Calculated properties

1. OH-terminated amorphous InGaZnO4 (6.9 OH nm⁻²), band of the umbrella of CH3 bonded to C (3 modes per cell) at the reacting site before the step O-SiH2(NHtBu)* + H2O → O-SiH2(OH)* + tBuNH2 (earlier: SiH2(NHtBu)2 binds at O-H and loses NHtBu as tBuNH2), lateral cell size 1.2 nm²: DFT (PBEsol) (remark: such values missed their lab check in r2SCAN+rVV10; one small patch, and a learned potential made the glass) intensity-weighted centroid of the harmonic frequencies 1330 cm⁻¹
2. Al3Hf (I4/mmm, tetragonal), TiAl3-type (D0_22), 0.2 at.% Al-rich: r2SCAN + transition-state theory with r2SCAN vibrations (remark: this method missed its lab check on diffusion in compounds; a lower path may exist) Arrhenius activation energy of the c-axis mass-transport diffusion coefficient of Al (not the tracer coefficient) at 300 °C 1.78 eV, log10 of the mass-transport (non-tracer) diffusion coefficient of Al along the c axis in cm²/s at 100 °C -26.3, log10 of the mass-transport (non-tracer) diffusion coefficient of Al along the c axis in cm²/s at 300 °C -17.9, log10 of the mass-transport (non-tracer) diffusion coefficient of Al along the c axis in cm²/s at 400 °C -15.6, pre-exponential factor of the net-transport (non-tracer) diffusion coefficient of Al along the c axis 0.005 cm²/s, activation volume of the non-tracer, net-transport diffusivity of Al in the [001] direction 0.33 atomic volumes
3. polar orthorhombic (Pca21) ZrO2 with La on 6.25% of the cation sites and Nb on 6.25% of the cation sites, clamped to the polar phase's (001) plane at +2% biaxial strain, in its own lowest orientation, one quasi-random Zr28La2Nb2O64 cell: DFT (LDA) (remark: not checked against measurements) theoretical energy band gap (counting any defect levels) 3.13 eV
4. wurtzite Al0.67Sc0.33N(0001) film sandwiched between Ti-terminated TiN(111) electrodes under short-circuit conditions, 8 cation planes thick, ordered alloy with zigzag chains of the rarer cation, rock-salt TiN strained to fit the film, single domain, with Ga in place of all the outermost cations at its top interface, polarized away from the top interface, planes counted from the interface that the polarization points away from: r2SCAN+rVV10 (remark: not checked against measurements; the electrode is strained by up to 5.6%; an interface reacted) out-of-plane polar cation–anion displacement δ_z in cation plane 7 0.57 Å, out-of-plane polar cation–anion displacement δ_z in cation plane 8 0.61 Å